{"formula": "Co2TaB4", "sg": "Immm", "xc": "PBEsol", "formation energy from the elements [eV/atom]": -0.59}
{"formula": "Ni2Ru3La", "sg": "P6/mmm", "xc": "r2SCAN", "formation energy from the elements [eV/atom]": -0.05}
{"formula": "MnIr4Al5", "sg": "P4/mmm", "xc": "OFR2", "remark": "doubtful: it includes the strain energy of another functional's geometry", "formation energy from the elements [eV/atom]": -0.82}
{"formula": "AgAu5Pd6", "sg": "P2/m", "xc": "MACE-MPA-0 (machine-learned potential)", "formation energy from the elements [eV/atom]": -0.08}
{"formula": "Rb2SeI6", "sg": "Fm-3m", "xc": "LDA", "remark": "doubtful: it includes the strain energy of another functional's geometry", "formation energy from the elements [eV/atom]": -1.01}
{"formula": "Cu2HgSnSe4", "sg": "I-4", "xc": "r2SCAN", "formation energy from the elements [eV/atom]": -0.33}
{"formula": "SnPb2ZnS4", "sg": "C2/m", "xc": "TM", "remark": "doubtful: it includes the strain energy of another functional's geometry", "formation energy from the elements [eV/atom]": -0.52}
{"formula": "MnNi7", "sg": "Cmmm", "xc": "PET-OMat-S (machine-learned potential)", "formation energy from the elements [eV/atom]": -0.05}
{"formula": "Au2InSn", "sg": "Pmmn", "case": "started as P21/m", "xc": "r2SCAN", "formation energy from the elements [eV/atom]": -0.22}
{"formula": "Ag4PdCa5", "sg": "P4/mmm", "xc": "PET-OMAD-S (machine-learned potential)", "formation energy from the elements [eV/atom]": -0.36}
{"formula": "CaFe2O4-type Ga2CaO4", "xc": "r2SCAN", "formation energy from the elements [eV/atom]": -2.48}
{"formula": "Al2Cd2O5", "sg": "R3m", "xc": "HSE06", "formation energy from the elements [eV/atom]": -2.00}
{"formula": "Li8Se3SO16", "sg": "P2", "xc": "r2SCAN", "formation energy from the elements [eV/atom]": -1.63}
{"formula": "CuNi3Co4", "sg": "P2/m", "xc": "PBEsol", "formation energy from the elements [eV/atom]": 0.04}
{"formula": "V2Ce", "sg": "P6/mmm", "xc": "LDA", "formation energy from the elements [eV/atom]": 0.58}
{"formula": "Cu4SrGe3", "sg": "P4/mmm", "xc": "r2SCAN", "formation energy from the elements [eV/atom]": -0.19}